Simulation summary

| crystal | space group | case | expt. | method | remark | result |
|---|---|---|---|---|---|---|
| Mo<sub>3</sub>CP<sub>2</sub> | R32 | - | - | PBEsol | - | density of states within about 0.4 eV of the Fermi level 0.430 states/eV per atom |
| Hg<sub>2</sub>Zn<sub>3</sub>S<sub>2</sub>Te<sub>3</sub> | Cm | Zn-site Al (AlZn) (site 1 of 3), 1 out of 9 | - | LDA | doubtful | net spin moment of the cell 0.000 μB; largest spin moment on one atom 0.000 μB |
| HfGe<sub>2</sub>Si<sub>3</sub>N<sub>8</sub> | Pm | - | - | PBEsol | doubtful: the cell and its end members may not have kept one structure | energy of mixing from Ge3Si3N8 and Hf3Si3N8 in the Pm structure 46.80 meV/atom |
| NiAl | Pmmn | - | - | r2SCAN | - | density of states within about 0.2 eV of the Fermi level 0.559 states/eV per atom; mean Fermi velocity 4.687 10⁵ m/s |
| CsFeS<sub>2</sub> | Imm2 | neutral O at an interstitial site (O<sub>i</sub>), 32-atom supercell, elemental reference states | - | LDA | doubtful: it includes the strain energy of another functional's geometry | defect formation energy -1.3 eV |
| C40 CrSi<sub>2</sub> | - | - | band gap 0.35 eV (C40, single crystal) | HSE06 | - | theoretical band gap 1.4 eV |
| Ba2CaOsO6 | Fm-3m | N substituting for O, 16.7% N | - | PBE | - | density of states within about 0.4 eV of the Fermi level 0.224 states/eV per atom; spin polarisation near the Fermi level 23.08 %; net spin moment of the cell 0.828 μB; largest spin moment on one atom 0.530 μB |
| Na2LiCu3Cl6 | P31m | - | - | PBE | doubtful | hole mass (harmonic mean over directions) 1.428 m_e |
| Mg3ZnO4 | P3m1 | (11-20) surface, 8.2 Å film | - | MACE-MPA-0 (machine-learned potential) | - | surface energy 1.2 J/m2 |
| Bi<sub>2</sub>InSbTe<sub>6</sub> | - | two-dimensional structure | - | PBE | - | lattice constant a 4.377 Å; lattice constant b 7.570 Å; height between the outermost atoms 7.471 Å |
| face-centered cubic Cs | - | - | - | r2SCAN | - | density of states within about 0.2 eV of the Fermi level 1.179 states/eV per atom; mean Fermi velocity 5.847 10⁵ m/s |
| AlIn<sub>2</sub>GaSe<sub>4</sub> | I222 | - | - | r2SCAN | - | mean distance from Al to its 4 nearest neighbours 3.275 Å |